Calculated properties

With r2SCAN with spin–orbit coupling, we obtain for holes in MgAl10O16 (R3m) (remark: The holes are so heavy that they may hop rather than move in bands, which the calculation assumes) a Seebeck coefficient at 600 K (doping 1e+18 per cm³) of 784 μV/K, a Seebeck coefficient at 600 K (doping 1e+19 per cm³) of 585 μV/K, a Seebeck coefficient at 600 K (doping 1e+20 per cm³) of 386 μV/K and a Seebeck coefficient at 600 K (doping 1e+21 per cm³) of 185 μV/K.

Calculations on Cu<sub>2</sub>HgSiTe<sub>2</sub>S<sub>2</sub> (C2) with r2SCAN with spin–orbit coupling (remark: The undoped crystal's own electrons and holes change the coefficient by 10 μV/K or more up to 10¹⁸ per cm³ at 600 K and up to 10¹⁹ at 900 K, and the second set's often at heavier doping and lower temperature too. Those values, of which some even have their sign reversed, hang on the gap, and on giving electrons and holes the same relaxation time. r2SCAN usually makes a gap too narrow. HSE06 gives these bands a gap of 0.96 eV) yield a undoped conductivity over relaxation time (best conducting, 300 K) of 0.0013 ×10¹⁸ per Ω m s, a undoped conductivity over relaxation time (best conducting, 600 K) of 0.11 ×10¹⁸ per Ω m s, a undoped conductivity over relaxation time (best conducting, 900 K) of 0.72 ×10¹⁸ per Ω m s, a undoped conductivity over relaxation time (second, 300 K) of 0.00092 ×10¹⁸ per Ω m s, a undoped conductivity over relaxation time (second, 600 K) of 0.096 ×10¹⁸ per Ω m s and a undoped conductivity over relaxation time (second, 900 K) of 0.70 ×10¹⁸ per Ω m s.

With r²SCAN, we obtain for monoclinic TbMoO4Cl (C2/m, #12) a mean phonon frequency (Tb) of 127 cm-1, a mean phonon frequency (Mo) of 305 cm-1, a mean phonon frequency (O) of 431 cm-1 and a mean phonon frequency (Cl) of 165 cm-1.

With HSE06 with spin–orbit coupling, we obtain for electrons in Ba3Sr2CaTe6 (C2/m) a Seebeck coefficient at 600 K (doping 1e+18 per cm³) of -572 μV/K, a Seebeck coefficient at 600 K (doping 1e+19 per cm³) of -374 μV/K, a Seebeck coefficient at 600 K (doping 1e+20 per cm³) of -186 μV/K and a Seebeck coefficient at 600 K (doping 1e+21 per cm³) of -55 μV/K.

Calculations on Cu<sub>2</sub>SiSe<sub>3</sub> (Cmc2<sub>1</sub>) (at 300 K) with r²SCAN yield a lattice thermal conductivity (a) of 4.0 W/(m K), a lattice thermal conductivity (b) of 4.0 W/(m K) and a lattice thermal conductivity (c) of 4.6 W/(m K).

Calculations on iron tribromide (R-3) with r2SCAN+U+rVV10 yield an energy above hull of 0.0 meV/atom and a density of 4.47 g/cm³. In experiments on it, the density is 4.5 g/cm³ (hexagonal).

Calculations on MgV<sub>2</sub>O<sub>2</sub>F<sub>8</sub> (C2/m) with r2SCAN+rVV10 yield a formation energy of -3.14 eV/atom.

Calculations on holes in Na<sub>2</sub>Te<sub>2</sub>O<sub>7</sub> (Imma) with HSE06 with spin–orbit coupling yield a highest power factor over relaxation time (300 K) of 12 ×10¹⁰ W/(m K² s), a highest power factor over relaxation time (600 K) of 14 ×10¹⁰ W/(m K² s) and a highest power factor over relaxation time (900 K) of 14 ×10¹⁰ W/(m K² s).

With r2SCAN+rVV10, we obtain for Sr3Si2As4 (C2/c) a rms displacement along one axis at 0 K (Sr) of 0.045 Å, a rms displacement along one axis at 0 K (Si) of 0.049 Å and a rms displacement along one axis at 0 K (As) of 0.043 Å.

With r2SCAN with spin–orbit coupling, we obtain for CuAuGa2S4 (I-4) (remark: The undoped crystal's own electrons and holes change the coefficient by 10 μV/K or more up to 10¹⁹ per cm³ at 900 K, and the second set's often at heavier doping and lower temperature too. Those values hang on the gap, and on giving electrons and holes the same relaxation time. r2SCAN usually makes a gap too narrow. HSE06 gives these bands a gap of 1.59 eV) a undoped Seebeck coefficient (a, 600 K) of -524 μV/K, a undoped Seebeck coefficient (a, 900 K) of -352 μV/K, a undoped Seebeck coefficient (c, 600 K) of -490 μV/K and a undoped Seebeck coefficient (c, 900 K) of -336 μV/K.

Calculations on free carriers (electrons) in triclinic C4H5AgN4S2 (P-1) with HSE06 with spin–orbit coupling yield a Seebeck coefficient at 600 K (doping 1e+18 per cm³) of -716 μV/K, a Seebeck coefficient at 600 K (doping 1e+19 per cm³) of -518 μV/K, a Seebeck coefficient at 600 K (doping 1e+20 per cm³) of -319 μV/K and a Seebeck coefficient at 600 K (doping 1e+21 per cm³) of -114 μV/K.

Calculations on AlSiTe<sub>3</sub> (P-31m) (at 300 K) with r2SCAN+rVV10 yield a frequency below which heat is carried in 100 nm grains (50%) of 56 cm-1 and a frequency below which heat is carried in 100 nm grains (90%) of 89 cm-1.

Calculations on Fe<sub>4</sub>TeSe<sub>3</sub> (Amm2) with r2SCAN+rVV10 yield a mean on site force constant (Fe) of 134 N/m, a mean on site force constant (Te) of 129 N/m and a mean on site force constant (Se) of 130 N/m.

With PBEsol with spin–orbit coupling, we obtain for Ba<sub>2</sub>TaO<sub>4</sub> (I4/mmm) a root mean square Fermi speed of 0.48 ×10⁶ m/s, a coupling weighted logarithmic mean phonon energy of 23 meV, a coupling weighted root mean square phonon energy of 35 meV, a lambda times mean square phonon energy of 450 meV², a phonon energy below which half of lambda lies of 26 meV and a highest phonon energy of 86 meV.

With r2SCAN with spin–orbit coupling, we obtain for Bi<sub>3</sub>ScS<sub>6</sub> (R-3) (remark: The undoped crystal's own electrons and holes change the coefficient by 10 μV/K or more up to 10¹⁸ per cm³ at 900 K, and the second set's often at heavier doping and lower temperature too. Those values hang on the gap, and on giving electrons and holes the same relaxation time. r2SCAN usually makes a gap too narrow. HSE06 gives these bands a gap of 1.78 eV) a undoped Seebeck coefficient (a, 900 K) of 38 μV/K and a undoped Seebeck coefficient (c, 900 K) of 188 μV/K.

With r2SCAN+U, we obtain for BaNiAtO6 (C2) (at 300 K) a frequency below which heat is carried in 100 nm grains (50%) of 61 cm-1 and a frequency below which heat is carried in 100 nm grains (90%) of 199 cm-1.